DFT results

Task: estimate the Boltzmann equation in PET-MAD, on a structure that the potential relaxed and DFT didn't result for CdAs2O6 (space group P-31m) (temperature: 300).
Answer: mean lattice thermal conductivity κL at room temperature (BTE, machine learning potential) 12.06 W/mK, maximum directional lattice thermal conductivity κ_lat at room temperature (BTE with MLIP force constants) 14.50 W/mK, smallest principal value of the MLIP-based BTE lattice thermal conductivity tensor at room temperature 7.19 W/mK, MLIP-based Boltzmann-transport lattice thermal conductivity anisotropy (highest/lowest direction) at room temperature 2.02, mean lattice contribution to the thermal conductivity at room temperature with all elements monoisotopic (Boltzmann equation, machine-learnt potential) 12.25 W/mK and mean relative phonon linewidth at room temperature (BTE, machine-learning potential) 0.95 %

Q: What does r2SCAN meta-GGA give for monoclinic CaMg5Ta2O2N6 (space group Pm)?
A: The net spin moment is 0.00 μ_B/atom.

Task: estimate the r2SCAN meta-GGA result for orthorhombic Zr3N4 (space group Cmcm).
Answer: calculated density 6.38 g/cm^3, decomposition energy (negative if stable) 31 meV/atom and cohesive energy (E_coh) 6.94 eV per atom
Experiment gives Zr3N4 (cubic (c-Zr3N4), I-43d) a density of 7.15 g/cm³.

Task: estimate the r2SCAN meta-GGA result for monoclinic Ag2BiInS4 (space group P2/c).
Answer: calculated density 6.52 g/cm^3 and cohesive energy (E_coh) 3.17 eV per atom

Task: estimate the Boltzmann equation in PET-OMat, on a structure that the potential relaxed and DFT didn't result for orthorhombic DyAlO3 (space group Pnma) (temperature: 300).
Answer: wave-like tunneling fraction of κL at room temperature from the Boltzmann transport equation with a machine learning potential 7.00 %, four-phonon scattering fraction for heat-carrying phonons at room temperature (BTE, MLIP) 5.0 %, thermal-conductivity-weighted median phonon mean free path at room temperature from the BTE with a machine-learning interatomic potential 61.8 nm, κL along a at room temperature (MLIP, BTE) 7.64 W/mK, MLIP-based phonon thermal conductivity in the b direction at room temperature from Boltzmann transport theory 9.71 W/mK and c-axis lattice thermal conductivity at room temperature from the Boltzmann transport equation with a machine-learned potential 9.91 W/mK

Task: estimate the r2SCAN, from the optical spectrum result for Ca2LaIr (space group Pnma).
Answer: Drude plasma frequency 1.76 eV

Q: What does HSE06, on the structure from r2SCAN+rVV10, of the electrons alone, at long wavelengths give for monoclinic CaSnTe2 (space group Pm)?
A: The HSE06 refractive index is 4.304 and the HSE06-calculated refractive-index anisotropy Δn is 0.420.

Q: What does r2SCAN+rVV10 give for cubic ReTeS (space group F-43m)?
A: The bulk modulus B is 86 GPa.

Q: What does derived from AMSET without the carriers' screening of phonons (r2SCAN's bands fitted to HSE06's, with spin-orbit coupling), and from the phonons' Boltzmann equation (r2SCAN) give for cubic TiPdPb (space group F-43m) (temperature: 600, bands: hse06, carriers: electrons, doping: 19)?
A: The peak n-type ZT at 600 K with the lattice thermal conductivity scaled from 300 K is 0.7.

Q: What does r2SCAN meta-GGA give for hexagonal BaRu3Ge2 (space group P6/mmm)?
A: The formation energy from the elements is -0.18 eV per atom.

Task: estimate the HSE06 hybrid DFT result for orthorhombic ordered GeAs1.5P0.5 (space group Pmm2).
Answer: V/N 25.7 Å³/atom

Task: estimate the HSE06 hybrid DFT result for tetragonal BaRe2O8 (space group I-4).
Answer: calculated band gap Eg 5.54 eV